Simulation summary

* otherwise clean Si(001)-2x1 strained in plane by +3.0%, reaction SiH3* → SiH2* + H* (decomposition of an adsorbed fragment; the group's H moves to a surface Si atom that is two bonds from its site) at the two atoms of one dimer (Si-SiH3 and Si-H), 2.51 nm² cell: r2SCAN+rVV10 (remark: a bare dimer is flat rather than buckled in some state; on this stretched face a flat dimer may be lower) TS distance between the H and Si atoms that become bonded 1.63 Å, d(Si–H) at the TS (bond cleaved) 2.03 Å, lower bound on ν‡ (imaginary mode, absolute value) 836 1/cm